Formula  Space group  System  Functional  Remark  Result
As2Se3  C2/m  interstitial Li, with the pure elements as reservoirs  HSE06  a lower state may be missing; not checked against measurements  formation energy with Fermi level in mid gap -1.62 eV; most stable charge with Fermi level in mid gap 1 e; formation energy with Fermi level at valence band top (charge +1) -2.13 eV
Bi1 Sb1 Te3  P2/m, no. 10  Li replacing Bi, ordered alloy, chemical potentials referenced to the elemental phases  HSE06  an unsure finite-size correction; not checked against measurements  formation energy with Fermi level in mid gap -1.21 eV; most stable charge with Fermi level in mid gap -2 e; formation energy with Fermi level at valence band top (charge -2) -0.57 eV
α-AlF$_3$  R$\bar{3}$c, no. 167  Mn at an interstitial site, μ$_i$ = μ$_i$(pure element) for every species  rev-vdW-DF2 with HSE06 band edges  a lower state may be missing; an unsure finite-size correction; not checked against measurements  formation energy with Fermi level in mid gap 1.68 eV; most stable charge with Fermi level in mid gap 2 e
Ge4SeS3  P-1  interstitial Cl, an ordered alloy, with the pure elements as reservoirs  rev-vdW-DF2 with HSE06 band edges  a lower state may be missing; not converged with the cell's size; not checked against measurements  formation energy with Fermi level in mid gap 0.03 eV; most stable charge with Fermi level in mid gap -1 e
tetragonal PbTiO$_3$  -  Sr replacing Pb, μ$_i$ = μ$_i$(pure element) for every species  r2SCAN with HSE06 band edges  not checked against measurements  formation energy with Fermi level in mid gap -4.41 eV; most stable charge with Fermi level in mid gap 0.00 e
ZnTe  F-43m  Er on Zn's site, with the pure elements as reservoirs  r2SCAN+rVV10 with HSE06 band edges  the guest's 4f shell is frozen; not checked against measurements  formation energy with Fermi level in mid gap -0.81 eV; most stable charge with Fermi level in mid gap 1 e
ordered Ga$_{0.25}$Al$_{0.75}$P  P$\bar{4}$3m, no. 215  Au replacing Al, ordered alloy, chemical potentials referenced to the elemental phases  rev-vdW-DF2 with HSE06 band edges  not checked against measurements  formation energy with Fermi level in mid gap 2.92 eV; most stable charge with Fermi level in mid gap -1 e
galena (PbS)  Fm-3m  Br on S's site, with the pure elements as reservoirs  rev-vdW-DF2 with HSE06 band edges  not checked against measurements  formation energy with Fermi level in mid gap -0.06 eV; most stable charge with Fermi level in mid gap 1 e
cristobalite-like GeSe$_2$  I$\bar{4}$2d, no. 122  Au replacing Ge, μ$_i$ = μ$_i$(pure element) for every species  r2SCAN+rVV10 with HSE06 band edges  not checked against measurements  formation energy with Fermi level in mid gap 2.12 eV; most stable charge with Fermi level in mid gap -1 e
anosovite-type Ta$_3$N$_5$  -  Bi replacing Ta, 4c site, 6 nitrogen neighbours, average distance 2.08 Å, chemical potentials fixed at the pure-element values  HSE06  a hybrid suits this metal reservoir poorly; not checked against measurements  formation energy with Fermi level in mid gap 7.65 eV; most stable charge with Fermi level in mid gap 0.00 e; formation energy with Fermi level at valence band top (charge +4) 5.24 eV; formation energy with Fermi level at valence band top (charge 0) 7.65 eV; formation energy with Fermi level at valence band top (charge -2) 10.41 eV
alpha-GeSe  Pnma  Nb on Ge's site, with the pure elements as reservoirs  HSE06  a hybrid suits this metal reservoir poorly; not checked against measurements  formation energy with Fermi level in mid gap 0.03 eV; most stable charge with Fermi level in mid gap 0.00 e; formation energy with Fermi level at valence band top (charge +2) -0.56 eV; formation energy with Fermi level at valence band top (charge +1) -0.45 eV; formation energy with Fermi level at valence band top (charge 0) 0.03 eV; formation energy with Fermi level at valence band top (charge -1) 1.26 eV
antimonselite (Sb$_2$Se$_3$)  -  Al at an interstitial site, μ$_i$ = μ$_i$(pure element) for every species  r2SCAN+rVV10 with HSE06 band edges  a lower state may be missing; not checked against measurements  formation energy with Fermi level in mid gap -0.85 eV; most stable charge with Fermi level in mid gap 3 e
rocksalt PbSe  -  Cl at an interstitial site, μ$_i$ = μ$_i$(pure element) for every species  rev-vdW-DF2 with HSE06 band edges  a lower state may be missing; not checked against measurements  formation energy with Fermi level in mid gap 0.73 eV; most stable charge with Fermi level in mid gap -1 e
Al1 Sb1  F$\bar{4}$3m, no. 216  Li replacing Al, μ$_i$ = μ$_i$(pure element) for every species  HSE06  not checked against measurements  formation energy with Fermi level in mid gap 0.53 eV; most stable charge with Fermi level in mid gap -2 e; formation energy with Fermi level at valence band top (charge -1) 1.70 eV; formation energy with Fermi level at valence band top (charge -2) 2.29 eV
ordered Mg$_{0.125}$Zn$_{0.875}$Se  F$\bar{4}$3m, no. 216  Ir replacing Mg, ordered alloy, chemical potentials referenced to the elemental phases  HSE06  a hybrid suits this metal reservoir poorly; not checked against measurements  formation energy with Fermi level in mid gap 4.27 eV; most stable charge with Fermi level in mid gap 0.00 e; formation energy with Fermi level at valence band top (charge +2) 3.26 eV; formation energy with Fermi level at valence band top (charge +1) 3.49 eV; formation energy with Fermi level at valence band top (charge 0) 4.27 eV; formation energy with Fermi level at valence band top (charge -1) 6.63 eV
trigonal YOF  -  Er replacing Y, μ$_i$ = μ$_i$(pure element) for every species  r2SCAN with HSE06 band edges  the guest's 4f shell is frozen; not checked against measurements  formation energy with Fermi level in mid gap 0.15 eV; most stable charge with Fermi level in mid gap 0.00 e